First-principles data

## fluorite-type PtSn2(110) surface in Fm-3m, 4.6 Å thick film
vdW-DF3-opt1 results
mean density of states in a window of roughly ±0.2 eV centred on EF: 0.687 states/eV per atom